First-principles data

Compound, Case, Theory, Remark, "q_B(reacting In, TS) [e]", "q_B(reacting O, TS) [e]"
otherwise H-covered InN(0001), "reaction OH* + H* → O* + H2(g) (elimination from an adsorbed fragment; the group's H leaves with the other site's H) at two neighbouring top atoms (In-OH and In-H), H on three top atoms in four, 1.30 nm² cell", r²SCAN+rVV10, the surface rearranged as it relaxed, 1.60, -1.21